{"formula": "Ca3Zn4Al7", "sg": "C2/m", "xc": "r2SCAN meta-GGA", "energy of formation [eV per atom]": -0.3}
{"formula": "Sr2Zn5Ga", "sg": "Cmcm", "xc": "r2SCAN meta-GGA", "mean Bader basin volume (Sr) [Å³]": 19.3, "mean Bader basin volume (Zn) [Å³]": 20.8, "mean Bader basin volume (Ga) [Å³]": 29.7}
{"formula": "SnBi3", "sg": "Pmm2", "xc": "r2SCAN+rVV10", "plasma frequency [eV]": 6.19, "rms Fermi velocity [×10⁵ m/s]": 10.8, "resistivity times mean free path [×10⁻¹⁶ Ω m²]": 15.3, "lowest plasma frequency [eV]": 4.28, "highest plasma frequency [eV]": 8.38, "resistivity times mean free path along best axis [×10⁻¹⁶ Ω m²]": 9.68}
{"formula": "TmPt2Si", "sg": "Pnma", "xc": "r2SCAN meta-GGA", "wavelength (dip in reflectance) [nm]": 720, "reflectance (dip in reflectance) [%]": 45}